Calculated properties

We ran r²SCAN+rVV10 on GaAl3Sb4 (I-42m) and found that its crystallographic density D_x is 4.56 g/cm3, its decomposition energy ΔE_d (compound minus competing phases) is 2 meV per atom and its E_coh per atom is 3.40 eV/atom.
We ran r²SCAN+rVV10 on the (100) surface plane of Cs4MgCd5Te2S6 (P21) and found that its surface energy is 0.4 J m⁻².
We ran DFT (r2SCAN) on the (0001) surface plane of Zr3Tl2C2 (R-3m) (remark: on (0001), next to Tl) and found that its DFT-r2SCAN reaction barrier for H2O dissociation starting from the free molecule and clean surface is 1.03 eV, its dissociation barrier of adsorbed H2O (r2SCAN) is 1.24 eV, its r2SCAN TS energy for H2O dissociation relative to the gas-phase molecule and clean surface is 1.03 eV and its E_FS(H2O dissociation, adjacent fragments, r²SCAN) is 0.45 eV.
When ScTi4N4 (C2/m) is calculated with DFT (r2SCAN), the V/N is 11 Å³ per atom.
When CsLi2TaSi4O12 (C2) is calculated with DFT (r2SCAN), the elastic shear modulus is 44 GPa and the E is 107 GPa.
When NaMnW2O8 (P-1) is calculated with DFT (r2SCAN), the V/N is 12 Å³ per atom.
We ran DFT (r2SCAN) on the (001) surface plane of MoGaAl (I41/amd) (remark: on (001), with the saddle 0.59 eV below the gas) and found that its DFT-r2SCAN reaction barrier for H2 dissociation starting from the free molecule and clean surface is 0 eV.
We ran DFT (r2SCAN) on Ta5Nb2Te (Pmmm) and found that its elastic shear modulus is 91 GPa and its E is 235 GPa.
When the (30-1) surface plane of Sc2Zr3CoNi4Sn5 (C2) is calculated with DFT (r2SCAN), the work function Φ is 4.0 eV.
When Ca3MgHfSi3O12 (Ia-3) is calculated with r²SCAN+U, at the ground state's structure, the estimated energy of the trivalent cerium 5d state below the bottom of the conduction band is 1.07 eV.
We ran hybrid DFT (HSE06) on Na3AuO3 (P42/mnm) and found that its calculated band gap is 3.6 eV.
When the (211) surface of Ca2GaPN4 (I-4) is calculated with DFT (r2SCAN) (remark: may be polar), the surface energy is 1.6 J m⁻².
We ran r²SCAN+rVV10 on LaBi6SbS12 (P21/m) and found that its ⟨γ⟩_Wulff is 0.45 J m⁻², its percentage of total facet area from the dominant form in the equilibrium morphology is 32 %, its flatness of the Wulff polyhedron is 1.26, its elongation of the Wulff shape is 1.35, its degree of sphericity of the equilibrium crystal habit is 0.88 and its formation energy of a 5 nm nanoparticle is -0.592 eV/atom.
We ran RPBE on the (010) surface plane of Nb2SnB3 (Cmmm) (slab: large) and found that its RPBE adsorption energy of H is 0.31 eV.
We ran DFT (r2SCAN) on the (10-10) surface plane of Cu18In9Ga8IrO36 (P-3m1) and found that its surface energy is 0.7 J m⁻².
We ran DFT (r2SCAN) on Zr3Ge (I-4) and found that its formation energy is -0.6 eV/atom.